1. Mg3Ag12Cd3Al2 (space group R3): r2SCAN heat of formation -0.10 eV atom⁻¹